Ru2NiCuAl4 [I4mm], (100) surface, 10.0 Å film
functional: r2SCAN
density of electronic states g(E) within roughly 0.2 eV on either side of the Fermi level: 0.509 states/eV per atom

Y2PTe [R-3m], (11-20) face, 8.1 Å thin film
functional: PBEsol
density of electronic states g(E) within roughly 0.2 eV on either side of the Fermi level: 0.479 states/eV per atom